First-principles data

## ordered TiRhSb$_{0.5}$As$_{0.5}$ [Pm]
r2SCAN meta-GGA results
average Bader volume per Ti atom: 10.7 Å^3
average Bader volume per Rh atom: 20.4 Å^3
average Bader volume per Sb atom: 23.8 Å^3
average Bader volume per As atom: 21.0 Å^3

## V6WCr2 [P-1]
r2SCAN meta-GGA results
net spin moment: 0.00 Bohr magnetons per atom